[rev-vdW-DF2] MgPb4S3Se2 (space group I4/mmm): reciprocal of the direction-averaged inverse hole effective mass = 0.169 m_0